Computed values

NbNiCuAl [F-43m]; DFT-HSE06 (remark: doubtful: it includes the strain energy of another functional's geometry); E$_{form}$: -0.30 eV/atom
tetragonal SiS2 [I-42d], -0.8% biaxial strain in the (110) plane; PBEsol+D3(BJ); computed minimum vertical band gap: 3.163 eV
YTlGeCl$_{6}$ [P312, #149]; DFT-r2SCAN (remark: doubtful: two programs disagree under PBEsol); effective mass of electrons: 2.43 m₀
CaAgBiO$_{4}$ [I$\bar{4}$, #82]; MACE-MPA-0 (machine-learned potential); volume: 21.7 A^3/atom
Ni$_{8}$B$_{3}$C [P422, #89]; DFT-PBEsol; E$_{form}$: -0.16 eV/atom
Ag$_{2}$Al$_{2}$SSe$_{3}$ [C2, #5]; PET-OMAD-S (machine-learned potential); E$_{form}$: -0.61 eV/atom
CdHg2S2Se [Cmc21]; DFT-r2SCAN (remark: doubtful: the gap is so narrow that the bands may be inverted); m$_{h}$* (harmonic average over directions): 0.121 m₀
ZrNiCuAl [F$\bar{4}$3m, #216]; DFT-PBEsol; C$_{44}$: 62.76 GPa; Poisson's ratio (Voigt–Reuss–Hill average): 0.350; v$_{L}$ (polycrystal): 5.655 km/s; transverse sound velocity v$_{t}$ of the polycrystalline aggregate: 2.717 km/s; Debye temperature (elastic): 375.1 K
Pd$_{7}$In [I4/mmm, #139], uniaxial strain ∥ [100]: +3%, transverse dimensions constant; vdW-DF-C09; D(E) averaged from about 0.2 eV below to about 0.2 eV above E$_{F}$: 1.323 states/eV per atom
PtAg$_{3}$ [Pm$\bar{3}$m, #221], P = 8 GPa; EAM (force field); lowest zone-centre optic mode frequency (negative when imaginary): 121.1 1/cm
ordered Hg$_{0.75}$Zn$_{0.25}$Se [I$\bar{4}$2m, #121]; SevenNet-0 (machine-learned potential); lowest zone-centre optic mode frequency (negative when imaginary): 20.64 1/cm
Ag$_{2}$HgGeSSe$_{3}$ [Cm, #8]; DFT-r2SCAN (remark: without LO-TO splitting); highest optical phonon frequency at Γ: 354 1/cm